{"formula": "Cu–Y pair (neutral atoms, isolated)", "case": "lowest electronic state found, relative to the separate atoms", "xc": "scalar-relativistic CCSD(T)", "remark": "not checked against measurements", "E_int at R = 0.35 Å [eV]": 4936.0, "E_int at R = 0.4 Å [eV]": 3447.5, "E_int at R = 0.45 Å [eV]": 2460.4, "E_int at R = 0.5 Å [eV]": 1794.6, "E_int at R = 0.6 Å [eV]": 1014.9, "E_int at R = 0.7 Å [eV]": 552.0}
{"formula": "H–Ge pair (neutral atoms, isolated)", "case": "lowest electronic state found, relative to the separate atoms", "xc": "scalar-relativistic Hartree-Fock", "remark": "not checked against measurements", "E_int at R = 1.2 Å [eV]": -0.024, "E_int at R = 1.3 Å [eV]": -1.075}
{"formula": "Ar–Re pair (neutral atoms, isolated)", "case": "lowest electronic state found, relative to the separate atoms", "xc": "scalar-relativistic MP2", "remark": "not checked against measurements; lacks spin-orbit coupling, which matters here", "E_int at R = 2.8 Å [eV]": 0.379, "E_int at R = 3 Å [eV]": 0.204, "E_int at R = 3.25 Å [eV]": 0.079, "E_int at R = 3.5 Å [eV]": 0.016}
{"formula": "C–Ba pair (neutral atoms, isolated)", "case": "lowest electronic state found, relative to the separate atoms", "xc": "scalar-relativistic LDA", "remark": "not checked against measurements", "E_int at R = 0.15 Å [eV]": 10848.2, "E_int at R = 0.2 Å [eV]": 6239.3, "E_int at R = 0.25 Å [eV]": 3852.2, "E_int at R = 0.3 Å [eV]": 2535.5, "E_int at R = 0.35 Å [eV]": 1763.1, "E_int at R = 0.4 Å [eV]": 1271.5}
{"formula": "an isolated pair of neutral S and Cl atoms", "case": "lowest electronic state found, relative to the separate atoms", "xc": "scalar-relativistic PBE0", "remark": "not checked against measurements", "E_int at R = 0.45 Å [eV]": 904.2, "E_int at R = 0.5 Å [eV]": 673.8, "E_int at R = 0.6 Å [eV]": 402.9, "E_int at R = 0.7 Å [eV]": 260.5, "E_int at R = 0.8 Å [eV]": 175.1, "E_int at R = 0.9 Å [eV]": 116.9}
{"formula": "Mn–Re pair (neutral atoms, isolated)", "case": "lowest electronic state found, relative to the separate atoms", "xc": "scalar-relativistic ωB97M-V", "remark": "not checked against measurements", "E_int at R = 0.7 Å [eV]": 687.7, "E_int at R = 0.8 Å [eV]": 382.6, "E_int at R = 0.9 Å [eV]": 219.0}
{"formula": "Os–Bi pair (neutral atoms, isolated)", "case": "lowest electronic state found, relative to the separate atoms", "xc": "scalar-relativistic PBE0", "remark": "not checked against measurements", "E_int at R = 1 Å [eV]": 376.1, "E_int at R = 1.1 Å [eV]": 241.6}
{"formula": "an isolated pair of neutral As and La atoms", "case": "lowest electronic state found, relative to the separate atoms", "xc": "scalar-relativistic r2SCAN", "remark": "not checked against measurements; r2SCAN's free La atom has a configuration that isn't the lowest in CCSD(T)", "E_int at R = 1.8 Å [eV]": 5.586, "E_int at R = 2 Å [eV]": -0.239, "E_int at R = 2.2 Å [eV]": -2.782}